DFT results

We ran optB86b-vdW on orthorhombic TiAuZnSn [Pmmm] and found that its V/N is 17.5 A^3/atom.